GaN (gallium nitride), Sn(Ga)–V(Ga) pair, charge 0, spin 1, about Cs symmetry, nucleus: Ga with 4 N at 1.88 to 1.97 Å, 3.86 Å from the atom with the most spin by DD-PBE0 on HSE06 geometries (remark: the isotropic part lacks core polarization) → isotropic hf interaction constant a of ⁶⁹Ga -6.45 MHz, Ga-69 dipolar hyperfine constant A_dip (A∥ = A_iso + 2A_dip) 0.17 MHz
monoclinic gallium oxide, Be(Ga)–Sn(Ga) pair, charge +1, spin 1/2, on the Ga site with 4 O at a mean 1.84 Å and the Ga site with 6 O at a mean 2.00 Å, about Cs symmetry, nucleus: Ga with 4 O at 1.83 to 1.88 Å, 3.36 Å from the atom with the most spin, mean of 2 alike by PBEsol on HSE06 geometries (remark: the isotropic part lacks core polarization) → isotropic hf interaction constant a of ⁶⁹Ga -11.1 MHz, Ga-69 dipolar hyperfine constant A_dip (A∥ = A_iso + 2A_dip) 0.28 MHz